bare Si(100)-p(2×2) with buckled dimers, reaction Zr(NEtMe)4 → Zr(NEtMe)3* + NEtMe* (dissociative adsorption), lateral cell size 1.18 nm² by HSE06-D3(BJ)//r²SCAN+rVV10 (remark: r2SCAN+rVV10 missed its lab check on barriers; a higher saddle may lie on the way; crowded by its periodic images; the saddle covers only a later part of the step; the saddle covers only part of the step) => reverse barrier 0.25 eV
splitting of surface-bound HCHO into surface-bound HCO and H on the iridium (111) surface already carrying 1.9 ethylcyclopentadienyl ligands per square nanometer, lateral cell area: 1.61 nm² by harmonic transition-state theory on RPBE//rev-vdW-DF2 (remark: the saddle is mainly another motion than the bond's breaking) => log10 of the forward rate constant in s⁻¹ (200 °C) 11.5, log10 of the forward rate constant in s⁻¹ (300 °C) 11.7, log10 of the forward rate constant in s⁻¹ (400 °C) 11.9, log10 of the backward rate constant in s⁻¹ (300 °C, per site at unit coverages) 1.4
interstitial C near the interface of Al2O3 on 4H-SiC(0001), 4.4 Å into the 4H-SiC from interface 1, the Si face, (0001), of 4H-SiC against Al2O3, bonded to 1 C + 2 Si at charge +2, bonded to 1 C + 3 Si at charge -2, Fermi level at the VBM of 4H-SiC, against graphite by HSE06 (remark: one site in one model; not checked against measurements) => formation energy (charge +2) 3.97 eV, formation energy (charge +1) 4.90 eV, formation energy (charge 0) 6.52 eV, formation energy (charge -1) 8.77 eV, formation energy (charge -2) 11.55 eV
isolated Ag adatom on Co(0001) under 1.5% biaxial tensile strain by transition-state theory on RPBE (remark: not checked against measurements; only a scale, as the barrier is under 3 kT) => rate per path of hopping in the easiest direction (25 °C) 2.2e+11 s⁻¹, rate per path of hopping in the easiest direction (100 °C) 2.9e+11 s⁻¹, rate per path of hopping in the easiest direction (250 °C) 4.1e+11 s⁻¹, rate per path of hopping in the easiest direction (400 °C) 4.9e+11 s⁻¹
interstitial O near the interface of amorphous HfO2 on monolayer MoS2, 0.2 Å into the monolayer MoS2 from interface 2, bonded to 1 Hf + 1 S at charge 0, bonded to 1 H + 2 Hf at charge -2 by HSE06+D3(BJ) (remark: one site in one model; the defect moves or rebonds away from this site; its depth differs with its charge; this method missed its lab check; includes rebonding) => mass-weighted displacement ΔQ between the charge states (0/-2) 19.5 amu^½ Å
monoclinic HfO<sub>2</sub>, defect pair of Lu substituting for Hf and Si substituting for Hf, charge 0, spin 1/2, about C1 symmetry, nucleus: Si with 5 O at 1.67 to 1.84 Å, part of the defect, 2.95 Å from the atom with the most spin by r²SCAN on HSE06 geometries (remark: a lower, rearranged state exists; the isotropic part lacks core polarization) => isotropic ²⁹Si hyperfine coupling a 19.1 MHz, axial ²⁹Si hyperfine coupling b (A∥ = a + 2b) -0.29 MHz
TaN (space group #189), Pd diffusion by exchange with a vacancy, substitutional on the Ta site, paired with a Ta vacancy, chemical potentials limited by the elemental phases or spontaneous vacancy formation, competing compounds neglected by optB86b-vdW on r²SCAN geometries (remark: the same calculation in r2SCAN missed its lab check; may not be converged with the cell's size; diffusion in real samples may be far faster) => activation energy of diffusion with equilibrium vacancies (Ta-rich) 6.51 eV, activation energy of diffusion with equilibrium vacancies (N-rich) 3.83 eV
bare Rh(111), Cl atom (bonded to W, and to Rh of the surface; one of 2 alike) of intact adsorbed WCl6, coverage 1.01 per nm² by r²SCAN ΔSCF on r²SCAN+rVV10 geometries (remark: its lab check passed, but had no case like this; at best metastable, as a reacted form is lower) => core-level Cl 2p3/2 binding energy (from the Fermi level, calibrated to one measured line) 198.49 eV
amorphous-phase In<sub>2</sub>O<sub>3</sub>, In atom (bonded to 6 O at 2.12 to 2.23 Å) (the lower in coupling of 2 such), no defects, quench #6 by r2SCAN (remark: such values missed their lab check, which had only other elements; a learned potential made the glass; the sign means little, as η is near 1) => quadrupole coupling C_Q of ¹¹⁵In -120 MHz, field-gradient asymmetry η 0.92
atomic P on the Sc-terminated ScSi(010) surface, axes c < a < b, 1.7 P atoms/nm², most stable site by rev-vdW-DF2 => vibrational frequency of P in the fixed host (lowest of three modes) 140 cm⁻¹, vibrational frequency of P in the fixed host (middle of three modes) 158 cm⁻¹, vibrational frequency of P in the fixed host (highest of three modes) 342 cm⁻¹
GaAs(110) with all Ga on-top sites singly occupied by OH and all As on-top sites by H, band of the rock of CH3 bonded to Si (the 3rd highest in wavenumber of 3 such; one mode per cell) at the reacting site after the step O-H* + SiMe3(NMe2) → O-SiMe3* + HNMe2, A<sub>cell</sub> = 1.4 nm² by PBEsol (remark: not checked against measurements; the product may have lower forms) => infrared intensity (per cell, field normal to the surface) 0.1 km/mol
oxygen vacancy near the HfO<sub>2</sub>/Si(001) interface, 1.0 Å into the amorphous HfO2 from interface 2, the lower (001) face of Si against HfO2, total charge 0, reaction: the O vacancy + H2 → 2 H on its cations by r²SCAN+rVV10 + transition-state theory with a kT/h prefactor (remark: one path at one site in one model; the H2 is bound to the site; may include a change elsewhere in the stack; not checked against measurements) => log10 of the zero-point-corrected reverse rate per second (at 125 °C) -4.1, log10 of the zero-point-corrected reverse rate per second (at 400 °C) 3.1